| formula | space group | case | functional | remark | result |
|---|---|---|---|---|---|
| InSe3 | P1 | Cl replacing Se, 1a site, fractional coordinates 0.56, 0.9, 0.86, growth limit where the defect forms most readily | r²SCAN+rVV10 with HSE06 band edges | - | formation energy with Fermi level in mid gap 1.01 eV |
| Zr2Co6B | Fm-3m | (111)-oriented surface, terminated by ZrCo3 over B | r²SCAN | - | moment within spheres of topmost atoms (Co) 1.25 μB |
| quartz (silica) | P3221 | H interstitial next to Mg replacing Si | HSE | the host may rearrange around Mg_Si–H_i(+1) | net spin moment (charge +1) 0 μB |
| cubic TiS2 | Fd-3m | - | r²SCAN | - | nearest neighbours (Ti–S) 2.43 Å |
| Cu2MgSiSe1.5S2.5 | Pmn21 | random solid solution | r²SCAN | - | formation energy -0.76 eV/atom |
| Bi2Te2O7 | C2/m | (010)-oriented surface, terminated by Bi over 2 O, from the bulk band edges | r²SCAN | - | electron affinity 2.32 eV |
| BaSrAg2Te2F2 | P4mm | O on F's site, in the growth that favours it most | r²SCAN with HSE06 band edges | - | formation energy with Fermi level in mid gap -0.45 eV |
| CsBa2Ta3O10 | P4/mmm | Dy on Ba's site | r²SCAN with HSE06 band edges | 4f levels left out | transition level above valence band (+1/0) 3.37 eV; transition level below conduction band (+1/0) 0.01 eV |